First-principles data

When Cu incorporated on the Ge sublattice in Co3NiGeSi3 [R3] (substituted fraction x = 1/4) is calculated with optB86b-vdW (remark: doubtful: it includes the strain energy of another functional's geometry), the energy of substitution is -0.21 eV. We ran DFT-PBEsol on ordered SnS0.5Te0.5 [R-3m] and found that its volume per atom is 26.9 Å3/atom. We ran DFT-PBE on C incorporated on the P sublattice in ordered LiFeP0.5As0.5 [P4mm] (substituted fraction x = 1/4) and found that its DOS within ~0.4 eV of E_F is 0.514 states/eV per atom, its spin polarisation of the electronic states near the Fermi level is -28.02 %, its total magnetization of the cell is 2.924 μB and its largest local magnetic moment (spin contribution) is 0.928 μB. We ran DFT-PBEsol on ordered K2Zn0.5Cd1.5O3 [P1] and found that its m_e* is 0.20 m0.